Calculated properties

Formula, Symmetry, System, Functional, Remark, Result
"InGaZnO4 (amorphous, quench rate = 3 K/ps)", -, "O atom (bonded to 4 In at 2.11 to 2.20 Å), melt-quench model no. 4, without defects", r2SCAN with semicore states, such values missed their lab check; a learned potential made the glass, ¹⁷O C_Q -1.40 MHz
"amorphous multicomponent oxide with In, Ga and Zn cations in a mole ratio of 1:3:2", -, "Ga atom (bonded to 4 O; 3.59 Å from the defect) at an O vacancy holding two H (charge +2; as one H on metal and a hydroxyl; the missing O was bonded to 2 In, 1 Ga and 1 Zn; nearest metals Ga at 1.7 Å, In at 2.2 Å, Zn at 2.6 Å, In at 2.7 Å and Ga at 3.7 Å)", LAK on r2SCAN geometries, such values missed their lab check; a learned potential made the glass, NQCC C_Q for Ga-71 -19.3 MHz
adsorbate-free Si(100) with buckled Si-Si dimers in a p(2×2) arrangement, -, "C atom (in C9H17HfN2; bonded to 3 H and N; one of 4 alike) of the adsorbed product of the step HfCp(NMe2)3 → Hf(C5H5)(NMe2)2* + NMe2*, areal coverage of 0.85 per square nanometer", PBEsol ΔSCF on r2SCAN+rVV10 geometries, "its lab check passed, but had no case like this; the product may have lower forms", "C 1s binding energy (referenced to the vacuum level of the adsorbate-free surface, calibrated to one measured line) 290.60 eV"
Ta, Im-3m, "freestanding 1.17-nm-thick (110)-oriented thin film, slab of 5 atomic layers, ordered O adlayer (6.5 atoms/nm²) on the top surface", r²SCAN, not checked against measurements, "E_ads per O atom (vs. ½ O2, negative = exothermic, ZPE excluded) -5.03 eV"
wurtzite Al0.67Sc0.33N with Ga on 8.33% of the cation sites, -, "stress-free, one quasi-random Al28Sc16Ga4N48 cell, lowest unconstrained path found for polarization reversal in 48 formula units", GGA-PBEsol, not checked against measurements, polarisation switching barrier 62.1 meV per formula unit
tetragonal (P42/nmc) Hf0.5Zr0.5O2 with Y on 3.12% of the cation sites and H on 1.56% of the anion sites, -, "stress-free, one quasi-random Zr16Hf15YO63H cell", GGA-PBEsol, not checked against measurements, tr(ε∞)/3 5.38
ethylenediamine adsorbed on bare Cu(111), -, "non-dissociative adsorption, θ = 1.14 nm⁻²", r2SCAN+rVV10, -, net charge of the adsorbed species by Bader partitioning 0.15 e; ΔΦ -1.86 eV
alpha-Al2O3, -, "C_O–C_Al, charge -1, C1 symmetry, local vibrational mode: the highest of 3, shared by the defect's C and C", RPBE at r2SCAN's lattice, "its lab check passed, but had no case like this", harmonic wavenumber 1566 cm⁻¹
the reaction SiHF2* → SiHF* + F* on Rh(111), -, -, rev-vdW-DF2, -, d(Si–F) at the transition state for the bond being cleaved 2.48 Å; magnitude of the TS imaginary frequency with the slab atoms held fixed 180 cm⁻¹; net Bader charge of the adsorbate at the transition state 0.06 e; ΔZPE‡ (forward) -0.05 eV
OH-terminated amorphous SiO2 (4.1 OH nm⁻²), -, "reaction O-H* + WF6 → O-WF5* + HF, surface cell area 1.45 nm²", ωB97M-V//r2SCAN+rVV10, not checked against measurements; one patch of a glass that a learned potential made; the slab has a lower form, "reaction energy to the adsorbed products, relative to the separated reactants 0.01 eV; ΔE_rxn (separated reactants → separated products) 0.08 eV; by-product desorption energy 0.07 eV"
Si42C10O64 model of amorphous silicon oxycarbide containing 9 at.% carbon and no hydrogen, -, "reaction Si-O + NH3 → Si-NH2 + H-O of one molecule with one Si-O bond, min. found across such bonds", r2SCAN+rVV10, "barely checked against measurements; the glass is a bond-switching model; probably about 0.2 eV too low, to judge by coupled cluster on molecules", ΔE‡ (relative to the separated gas molecule and glass) -0.41 eV
3R-InSe, -, "point defect Al_i, growth conditions chosen to minimise the dopant's formation energy, Al chemical potential -0.72 eV referenced to the element", r2SCAN+rVV10 with HSE06 band edges + a hydrogenic model with r2SCAN's band mass, a lower state may be missing; not checked against measurements, formation energy at the VBM for charge state 0 1.87 eV